Simulation summary

Mg7In5 in C2/m, (311) surface / DFT-r2SCAN / surface energy 0.56 J/m²
Sc₄OsPt₃(001) in P4/mmm, tetragonal / DFT-r2SCAN / surface energy 1.74 J/m²
W₅Ge₃(321) in I4/mcm, tetragonal / DFT-r2SCAN / surface energy 1.70 J/m²
L12 MnNi₃(100) in Pm3̄m, cubic / DFT-r2SCAN / surface energy 2.48 J/m²
K₃VO₄(221) in P2₁3, cubic / DFT-r2SCAN (remark: perhaps lowered by a distortion) / surface energy 0.38 J/m²
PbSc₂S₄(100) in Pnma, orthorhombic / DFT-r2SCAN / surface energy 0.41 J/m²
SrAl₂SiO₃N₂(012) in P2₁2₁2₁, orthorhombic / DFT-r2SCAN / surface energy 1.73 J/m²
CeV₂O₅(201) in Pbam, orthorhombic / DFT-r2SCAN / surface energy 1.31 J/m²
Ag2HgSiTeSe3 in Cm, (110) surface / r²SCAN+rVV10 / surface energy 0.37 J/m²
YInO3 in P63cm, (11-20) surface / r²SCAN+rVV10 / surface energy 1.20 J/m²
InZr₂Te₄(001) in P2/m, monoclinic / DFT-r2SCAN / surface energy 0.07 J/m²
InGaS₃(112̄2) in P6₁, hexagonal / r²SCAN+rVV10 (remark: perhaps lowered by a distortion) / surface energy 0.61 J/m²
Co₇Ni₂(21̄1̄1) in P3̄1m, trigonal / DFT-r2SCAN / surface energy 2.27 J/m²
MoSn₂(202̄1) in P6₂22, hexagonal / r²SCAN+rVV10 / surface energy 1.40 J/m²
SrPd₃P₂(312̄) in C2/m, monoclinic / DFT-r2SCAN / surface energy 0.94 J/m²
Y₃Rh₃Ga₈(001) in Immm, orthorhombic / DFT-r2SCAN / surface energy 1.23 J/m²
In₃AlAs₄(100) in P4̄3m, cubic / r²SCAN+rVV10 / surface energy 0.92 J/m²
YZr₅O₁₂(101) in P1, triclinic / DFT-r2SCAN (remark: may be polar) / surface energy 1.14 J/m²
double perovskite Sr₂CrTaO₆(210) / r²SCAN+U / surface energy 1.70 J/m²
Cu₂CdZn₃Ga₂S₈(010) in P1, triclinic / DFT-r2SCAN / surface energy 0.48 J/m²
Na2Er2B2TeO10 in P21/c, (010) surface / DFT-r2SCAN / surface energy 0.77 J/m²
Dy₂Tl(121) in Pmmn, orthorhombic / DFT-r2SCAN / surface energy 1.12 J/m²
TiV2Cr in Immm, (101) surface / DFT-r2SCAN / surface energy 2.27 J/m²
Ba4Ta2O9 in P-62m, (11-22) surface / DFT-r2SCAN (remark: may be polar) / surface energy 0.74 J/m²
Nb₂VCo₃(202̄3) in P6₃/mmc, hexagonal / DFT-r2SCAN / surface energy 2.92 J/m²
CuAu-ordered Ga₂SbAs(100) in P4̄m2, tetragonal / r²SCAN+rVV10 / surface energy 0.72 J/m²
ScCu₂P₂(101̄3) in P3̄m1, trigonal / DFT-r2SCAN / surface energy 0.94 J/m²
Na₂PO₃(110) in C2/m, monoclinic / DFT-r2SCAN / surface energy 0.37 J/m²
La₄Te₂I₃(0001) in P3̄m1, trigonal / r²SCAN+rVV10 / surface energy 0.11 J/m²
SnTe(100) in Pnma, orthorhombic / r²SCAN+rVV10 / surface energy 0.25 J/m²
V₂B(110) in I4/m, tetragonal / DFT-r2SCAN / surface energy 3.69 J/m²
Sb₂OSe₂(100) in P4/nmm, tetragonal / r²SCAN+rVV10 (remark: perhaps lowered by a distortion) / surface energy 0.27 J/m²